compound, symmetry, theory, migration barrier for interstitial Cu [eV]
PtIn6Ge2O9, Fm-3m, "r2SCAN (on a learned potential's structures, which DFT didn't relax again where its forces were small, with any size correction from that potential's own relaxations)", 0.26